Computed values

Ag2Nb3S6Te [Amm2], +3% biaxial strain in the (001) plane by r2SCAN meta-GGA -> atomic volume 20.6 Å^3/atom
BaGe6N8 [Imm2] by DFT (PBE) (remark: doubtful) -> electron band mass 0.77 m_0